Computed values

compound  system  theory  remark  O 1s binding energy shift without final-state effects, relative to the O average in the defect-free film [eV]  initial-state oxygen 1s core-electron binding energy minus that of the same atom without the defect [eV]
amorphous InGaZnO4 quenched at 270 K/ps  O atom (bonded to 1 Ga and 3 Zn; 3.18 Å from the defect) at an O vacancy (charge +2; the missing O was bonded to 1 In, 1 Ga and 2 Zn; nearest metals In at 2.4 Å, Zn at 2.4 Å, Ga at 2.6 Å, Zn at 3.0 Å and Zn at 3.2 Å)  DFT-r2SCAN  not checked against measurements; a learned potential made the glass; without the cell's charged background, about 0.2 eV higher per unit of positive charge; with the core hole its sign may differ  -0.34  -0.06